Simulation summary

With rSCAN, we obtain for Sr2Pd4As2SbP [P4mm, #99] (+2.4% isotropic strain within the (100) plane) a D(E) averaged from about 0.2 eV below to about 0.2 eV above EF of 0.427 states/eV per atom. Calculations on TiPtSe4 [P2/m] with LDA (remark: doubtful) yield a D(E) averaged from about 0.2 eV below to about 0.2 eV above EF of 0.299 states/eV per atom.